RuIrO4 [Cmmm], biaxial ε_∥ = -1.5%, (100) plane; MACE-MPA-0 (machine-learned potential); strain energy: 8.235 meV/atom; average in-plane stress (σ_xx + σ_yy)/2 (tensile > 0): -8.219 GPa
TaVO5 [Cm]; PBEsol0; calculated direct band gap: 3.921 eV